With HSE06 ΔSCF on r²SCAN+rVV10 geometries, we obtain for an O atom (in a molecule with no bond to the surface; bonded to C and Si; accepting 2 H bonds from O) of intact adsorbed SiMe3(OEt) on hydroxylated α-Al2O3(0001) (15.3 bridging OH/nm²) (coverage 0.73 per nm²) (remark: its lab check passed, but had no case like this) a core-level O 1s binding energy (from the vacuum level of the adsorbate-free surface, calibrated to one measured line) of 536.77 eV and a core-level O 1s binding-energy shift (relative to the substrate's own line) of 2.61 eV. With rev-vdW-DF2, we obtain for CH3C(CH3)NC(CH2)NCH(CH2)CH2/NiSi(010) (Ni/Si-terminated, axis convention b < a < c) a shortest bond from adsorbate C to surface Ni of 2.02 Å, a shortest bond from adsorbate N to surface Si of 1.75 Å, a shortest bond from adsorbate C to surface Si of 1.94 Å, a longest C-C bond length within the adsorbate of 1.55 Å and a longest C-N bond length within the adsorbate of 1.50 Å.